Computed values

When a supported Co_5 cluster on bare TiN(100) (lowest-energy structure found, unreacted with the surface) is calculated with r2SCAN+rVV10 (remark: this method missed its lab check), the energy gain per atom on clustering of isolated adatoms (positive if clustering is favourable) is 1.18 eV, the reaction energy for cluster(N) → cluster(N−1) + isolated adatom, all adsorbed is 2.04 eV, the binding energy per atom relative to free atoms (positive = bound) is 3.50 eV and the E_frag (3 + 2 atoms, fragments adsorbed) is 2.45 eV.

We ran r2SCAN+rVV10 on adsorbed Zn cluster of size n = 6 on Si(111) whose top Si atoms each carry one H (lowest-energy structure found, unreacted with the surface) (remark: this method missed its lab check; a larger cell may hold a lower, longer shape; rests on an intact structure that is metastable against reacting with the surface) and found that its energy gain per atom on clustering of isolated adatoms (positive if clustering is favourable) is 0.38 eV, its reaction energy for cluster(N) → cluster(N−1) + isolated adatom, all adsorbed is 0.57 eV, its excess energy per atom relative to the bulk metal is 1.21 eV, its binding energy per atom relative to free atoms (positive = bound) is 0.48 eV, its E_frag (4 + 2 atoms, fragments adsorbed) is 0.77 eV and its E_frag (3 + 3 atoms, fragments adsorbed) is 0.91 eV.

We ran rev-vdW-DF2 on a supported Ag_2 cluster on bare AlN(10-10) (lowest-energy structure found, unreacted with the surface) (remark: the same calculation in r2SCAN+rVV10 missed its lab check) and found that its energy gain per atom on clustering of isolated adatoms (positive if clustering is favourable) is 0.61 eV, its reaction energy for cluster(N) → cluster(N−1) + isolated adatom, all adsorbed is 1.23 eV, its excess energy per atom relative to the bulk metal is 0.71 eV and its binding energy per atom relative to free atoms (positive = bound) is 2.05 eV.

When 6-atom platinum cluster on the (111) surface of copper (lowest-energy structure found, unreacted with the surface) is calculated with RPBE (remark: the same calculation in r2SCAN+rVV10 missed its lab check; a larger cell may hold a lower, longer shape), the energy gain per atom on clustering of isolated adatoms (positive if clustering is favourable) is 0.54 eV, the reaction energy for cluster(N) → cluster(N−1) + isolated adatom, all adsorbed is 1.12 eV, the excess energy per atom relative to the bulk metal is 0.46 eV, the binding energy per atom relative to free atoms (positive = bound) is 4.37 eV, the E_frag (4 + 2 atoms, fragments adsorbed) is 1.51 eV and the E_frag (3 + 3 atoms, fragments adsorbed) is 1.14 eV.

We ran RPBE on a 3-atom In cluster on Co(0001) (lowest form found, unreacted with the surface) (remark: the same calculation in r2SCAN+rVV10 missed its lab check) and found that its energy gain per atom on clustering of isolated adatoms (positive if clustering is favourable) is 0.04 eV, its reaction energy for cluster(N) → cluster(N−1) + isolated adatom, all adsorbed is 0.08 eV and its binding energy per atom relative to free atoms (positive = bound) is 2.45 eV.

When a supported Ru_6 cluster on bare NiAl(110) (lowest-energy structure found, unreacted with the surface) is calculated with RPBE (remark: the same calculation in r2SCAN+rVV10 missed its lab check; a larger cell may hold a lower, longer shape), the energy gain per atom on clustering of isolated adatoms (positive if clustering is favourable) is 0.78 eV, the reaction energy for cluster(N) → cluster(N−1) + isolated adatom, all adsorbed is 0.79 eV, the excess energy per atom relative to the bulk metal is 1.30 eV, the binding energy per atom relative to free atoms (positive = bound) is 4.68 eV, the E_frag (4 + 2 atoms, fragments adsorbed) is 1.02 eV and the E_frag (3 + 3 atoms, fragments adsorbed) is 2.35 eV.

When a 5-atom Cu cluster on hydroxylated monoclinic HfO2(-111), with 2.3 terminal OH and 2.3 bridging OH per nm² (lowest-energy structure found, unreacted with the surface) is calculated with rev-vdW-DF2 (remark: the same calculation in r2SCAN+rVV10 missed its lab check; the flat form isn't level), the energy gain per atom on clustering of isolated adatoms (positive if clustering is favourable) is 1.21 eV, the reaction energy for cluster(N) → cluster(N−1) + isolated adatom, all adsorbed is 0.89 eV, the excess energy per atom relative to the bulk metal is 1.32 eV, the binding energy per atom relative to free atoms (positive = bound) is 2.28 eV and the E_frag (3 + 2 atoms, fragments adsorbed) is 0.90 eV.

When a supported W_4 cluster on bare TiC(100) (lowest-energy structure found, unreacted with the surface) is calculated with r2SCAN+rVV10 (remark: this method missed its lab check), the energy gain per atom on clustering of isolated adatoms (positive if clustering is favourable) is 1.21 eV, the excess energy per atom relative to the bulk metal is 2.12 eV, the binding energy per atom relative to free atoms (positive = bound) is 6.23 eV and the E_frag (2 + 2 atoms, fragments adsorbed) is 4.32 eV.

When 5-atom tin cluster on the (110) surface of tungsten (lowest-energy structure found, unreacted with the surface) is calculated with RPBE (remark: the same calculation in r2SCAN+rVV10 missed its lab check), the energy gain per atom on clustering of isolated adatoms (positive if clustering is favourable) is 0.10 eV, the reaction energy for cluster(N) → cluster(N−1) + isolated adatom, all adsorbed is 0.00 eV, the binding energy per atom relative to free atoms (positive = bound) is 3.99 eV and the E_frag (3 + 2 atoms, fragments adsorbed) is -0.04 eV.

When a 4-atom Ru cluster on bare β-Mo₂N(001) (lowest-energy structure found, unreacted with the surface) is calculated with RPBE (remark: the same calculation in r2SCAN+rVV10 missed its lab check; rests on an intact structure that is metastable against reacting with the surface), the energy gain per atom on clustering of isolated adatoms (positive if clustering is favourable) is 0.19 eV, the reaction energy for cluster(N) → cluster(N−1) + isolated adatom, all adsorbed is 0.57 eV, the excess energy per atom relative to the bulk metal is 1.28 eV, the binding energy per atom relative to free atoms (positive = bound) is 4.70 eV and the E_frag (2 + 2 atoms, fragments adsorbed) is 1.29 eV.

We ran rev-vdW-DF2 on W_4 on hydroxylated α-Al₂O₃(0001) (15.3 bridging OH nm⁻²) (lowest-energy structure found, unreacted with the surface) (remark: the same calculation in r2SCAN+rVV10 missed its lab check; may include a change of the surface itself; rests on an intact structure that is metastable against reacting with the surface) and found that its energy gain per atom on clustering of isolated adatoms (positive if clustering is favourable) is 3.50 eV, its reaction energy for cluster(N) → cluster(N−1) + isolated adatom, all adsorbed is 4.88 eV, its excess energy per atom relative to the bulk metal is 3.97 eV, its binding energy per atom relative to free atoms (positive = bound) is 4.77 eV and its E_frag (2 + 2 atoms, fragments adsorbed) is 5.60 eV.

When a 2-atom cluster of iridium on an α-cristobalite SiO₂(101) slab terminated with 4.9 single silanols nm⁻² (lowest-energy structure found, unreacted with the surface) is calculated with r2SCAN+rVV10 (remark: this method missed its lab check; may include a change of the surface itself; rests on an intact structure that is metastable against reacting with the surface), the energy gain per atom on clustering of isolated adatoms (positive if clustering is favourable) is 1.54 eV and the reaction energy for cluster(N) → cluster(N−1) + isolated adatom, all adsorbed is 3.07 eV.